GGA-PBEsol predicts that HgAg₂GeSe₃Te (Cm, no. 8) has a V/N of 27 Å³ per atom.